First-principles data

At the PBE level, gamma-TiH (space group P42/mmc) (remark: without LO-TO splitting) shows a highest optical phonon frequency at Γ of 1419 cm-1.
According to PBE, PbZnSeTe (space group R3m) (on the lattice of CdZnSeTe) (remark: without LO-TO splitting) has a highest optical phonon frequency at Γ of 233 cm-1.